Computed values

Compound  Case  Functional  Remark  Result
H/NiAl(110) (Al/Ni termination, I precoverage 7.5 nm⁻²)  0.94 nm² of surface per periodic cell  rev-vdW-DF2  -  q_ads (Bader) -0.42 e; adsorption-induced work function shift Δφ 0.02 eV; highest unscaled harmonic adsorbate frequency ω_max 1262 cm⁻¹
gaseous SnMe2(tBu)  name: (tert-butyl)dimethyltin  binary-encounter-Bethe (BEB) theory on Hartree-Fock orbitals with an ωB97M-V threshold  this method missed its lab check  peak value of the total electron ionisation cross-section Q_ion 21.0 Å²
gaseous La(OMe)3  name: trimethoxolanthanum  G0W0@ωB97X-D3(BJ)//ωB97X-D3(BJ)  not checked against measurements  electron binding energy of occupied level 1, numbered downward from the highest with degenerate levels taken together 9.4 eV; electron binding energy of occupied level 2, numbered downward from the highest with degenerate levels taken together 9.6 eV; electron binding energy of occupied level 3, numbered downward from the highest with degenerate levels taken together 9.8 eV; electron binding energy of occupied level 4, numbered downward from the highest with degenerate levels taken together 13.5 eV; electron binding energy of occupied level 5, numbered downward from the highest with degenerate levels taken together 14.2 eV; electron binding energy of occupied level 6, numbered downward from the highest with degenerate levels taken together 14.6 eV
SiMe3(NMe2) adsorbed on hydroxylated tetragonal SrTiO3(001), SrO-ended, with 3.3 OH that bridge two Sr and 3.3 lattice OH per nm²  0.83 intact molecules per nm²  HSE06-D3//r2SCAN+rVV10  not checked against measurements; the real surface's reconstruction is left out; the surface is metastable, as it has a lower form; a bond of the surface opens  E_slab+ads − E_slab − E_ads,free -1.06 eV